{"formula": "ScInGaN3", "sg": "P3m1", "xc": "PBEsol", "static dielectric constant": 46.9}
{"formula": "K2BrCl", "sg": "P-6m2", "xc": "r²SCAN+D4", "static dielectric constant": 3.8}
{"formula": "Be2AsN3", "sg": "Cmc2_1", "case": "at 10 GPa", "xc": "PBEsol", "static dielectric constant": 9.1}
{"formula": "MgCa4Te5", "sg": "Immm", "xc": "PBEsol", "static dielectric constant": 20.0}
{"formula": "CuNaC2", "sg": "P4/mmm", "case": "uniaxial strain ∥ [100]: -0.5%", "xc": "PBEsol", "remark": "doubtful", "static dielectric constant": 7.0}
{"formula": "YInF6", "sg": "Fm-3m", "xc": "PBEsol", "static dielectric constant": 5.9}
{"formula": "Li2SiSe3", "sg": "Imm2", "xc": "PBEsol", "remark": "doubtful", "static dielectric constant": 7.8}
{"formula": "ordered Mg0.25Cd0.5Zn0.25S", "sg": "Pm", "xc": "PBEsol", "static dielectric constant": 8.7}
{"formula": "LiCsGeF6", "sg": "P312", "case": "in the RbLiGeF6 lattice", "xc": "PBEsol", "static dielectric constant": 5.2}
{"formula": "K2CdSnS4", "sg": "C2", "xc": "r²SCAN+D3(BJ)-ATM", "static dielectric constant": 8.6}
{"formula": "CuLa2LiO2S2", "sg": "P-4m2", "case": "(100)-plane biaxial strain: -1.6%", "xc": "r²SCAN+D4", "static dielectric constant": 16.9}
{"formula": "SrCdOTe", "sg": "P63mc", "xc": "AM05", "remark": "doubtful", "static dielectric constant": 13.0}